{"compound": "reaction Rh(cod)(Cp)* → Rh(Cp)* + cod* on Rh(111) precovered with 10.2 H per nm²", "system": "1.57 nm² cell, cod: 1,5-cyclooctadiene", "method": "optB88-vdW//rev-vdW-DF2", "remark": "the same calculation in rev-vdW-DF2 missed its lab check on clean surfaces' barriers; any barrier to entering the layer is left out; DFT didn't follow the whole path", "E_a,app (from the gas-phase reactant) [eV]": 0.16}
{"compound": "reaction Si2Cl6* → 2 SiCl3* on Si-terminated tetragonal MoSi2(112) precovered with 3.2 PF3 per nm²", "system": "1.24 nm² cell", "method": "r2SCAN+rVV10//rev-vdW-DF2", "remark": "the same calculation in rev-vdW-DF2 missed its lab check on clean surfaces' barriers; a lower path may have been missed; only an estimate, as no saddle converged", "E_a,app (from the gas-phase reactant) [eV]": -0.14}
{"compound": "reaction Al(hfac)Cl2* → AlCl2* + hfac* on Al/Cu-terminated θ-CuAl2(101)", "system": "hfac: hexafluoroacetylacetonate", "method": "optB88-vdW//rev-vdW-DF2", "remark": "the same calculation in rev-vdW-DF2 missed its lab check; DFT didn't follow the whole path", "E_a,app (from the gas-phase reactant) [eV]": -0.89}
{"compound": "reaction Ru(CH2CHCHCH2)(PhEt)* → Ru(CH2CHCHCH)(PhEt)* + H* on Ru(0001) precovered with 7.5 O per nm²", "system": "1.59 nm² cell, PhEt: ethylbenzene", "method": "rev-vdW-DF2", "remark": "this method missed its lab check on clean surfaces' barriers; the barrier may be far too high, as the path may not begin at the reactant's lowest pose", "E_a,app (from the gas-phase reactant) [eV]": -1.60, "difference in gas-referenced transition-state energy between the covered and clean surfaces (covered − clean) [eV]": 1.47}
{"compound": "HI(a) → H(a) + I(a) on the (111) face of iridium precovered with iodine at 5.8 atoms/nm²", "system": "1.03 nm² cell", "method": "r2SCAN+rVV10//rev-vdW-DF2", "remark": "the same calculation in rev-vdW-DF2 missed its lab check on clean surfaces' barriers; any barrier to entering the layer is left out", "E_a,app (from the gas-phase reactant) [eV]": -0.79}
{"compound": "(CH3)3CNH2* dissociation to CH3C(CH2)(CH3)NH2* + H* on CH2CHCH2/Mo(110) with 2.7 CH2CHCH2 species/nm²", "system": "1.12 nm² cell", "method": "r2SCAN+rVV10//rev-vdW-DF2", "remark": "the same calculation in rev-vdW-DF2 missed its lab check on clean surfaces' barriers; any barrier to entering the layer is left out", "E_a,app (from the gas-phase reactant) [eV]": -0.39}
{"compound": "the reaction Ni(CH2CHCH2)(Cp)* → Ni(cyclo[CCHCHCHCH])(CH2CHCH2)* + H* on Al/Ni-terminated NiAl(110) precovered with 4.3 C2H5 per nm²", "system": "0.94 nm² cell", "method": "RPBE//rev-vdW-DF2", "remark": "the layer rearranges into a higher form than its reference, and a lower one may exist", "E_a,app (from the gas-phase reactant) [eV]": 3.09, "difference in gas-referenced transition-state energy between the covered and clean surfaces (covered − clean) [eV]": 1.59}
{"compound": "transfer of one N(CH3)2 group from adsorbed Al(N(CH3)2)2(acac) to the Al/Ru-terminated RuAl(110) surface to leave adsorbed Al(N(CH3)2)(acac)", "system": "acac: acetylacetonate", "method": "RPBE//rev-vdW-DF2", "E_a,app (from the gas-phase reactant) [eV]": 1.03}
{"compound": "the reaction SiH2I2* → SiHI2* + H* on Co/Si-terminated CoSi(100) precovered with 5.1 I per nm²", "system": "1.17 nm² cell", "method": "rev-vdW-DF2", "remark": "this method missed its lab check on clean surfaces' barriers; the layer rearranges into a higher form than its reference, and a lower one may exist; the search may have missed a lower arrangement of the layer; any barrier to entering the layer is left out", "E_a,app (from the gas-phase reactant) [eV]": -0.05}
{"compound": "surface step Al(CH3)2Cl(ads) → Al(CH3)Cl(ads) + CH3(ads) on Al/Ir-terminated IrAl(110) with a preadsorbed F coverage of 9.8 nm⁻²", "system": "1.02 nm² cell", "method": "rev-vdW-DF2", "remark": "this method missed its lab check on clean surfaces' barriers; the layer has a lower arrangement that the search missed; the barrier may be too high, as the path starts above the reactants' lowest state; the saddle has no imaginary mode on a rigid slab; the surface itself rearranges; the layer rearranges into a higher form than its reference, and a lower one may exist; the search may have missed a lower arrangement of the layer; may include a further rebuilding of the surface; an earlier saddle may be higher; further bonds break past the saddle", "E_a,app (from the gas-phase reactant) [eV]": -2.05}
{"compound": "the reaction Co(tmeda)Cl2* → Co(CH3N(CH3)CH2CHN(CH3)CH3)Cl2* + H* on Si-terminated CoSi2(111) precovered with 8.1 Cl per nm²", "system": "1.49 nm² cell, tmeda: tetramethylethylenediamine", "method": "r2SCAN+rVV10//rev-vdW-DF2", "remark": "the same calculation in rev-vdW-DF2 missed its lab check on clean surfaces' barriers; the barrier may be far too high, as the path may not begin at the reactant's lowest pose; the surface itself rearranges", "E_a,app (from the gas-phase reactant) [eV]": 1.54}
{"compound": "surface reaction Si3H8* → SiH3SiH2SiH2* + H* on silicon-terminated NiSi2(111) precovered with 5.2 CH2CHCH2/nm²", "system": "1.15 nm² cell", "method": "r2SCAN+rVV10//rev-vdW-DF2", "remark": "the same calculation in rev-vdW-DF2 missed its lab check on clean surfaces' barriers; the layer has a lower arrangement that the search missed; the surface itself rearranges; the search may have missed a lower arrangement of the layer; the barrier may be too low, as DFT didn't follow the whole path", "E_a,app (from the gas-phase reactant) [eV]": 1.44}
{"compound": "the reaction SiHCl3* → SiHCl2* + Cl* on Si-terminated tetragonal WSi2(112) precovered with 14.5 Si per nm²", "system": "1.24 nm² cell", "method": "optB88-vdW//rev-vdW-DF2", "remark": "the same calculation in rev-vdW-DF2 missed its lab check on clean surfaces' barriers; the search may have missed a lower arrangement of the layer; the saddle is mainly another motion than the bond's breaking", "E_a,app (from the gas-phase reactant) [eV]": -0.15}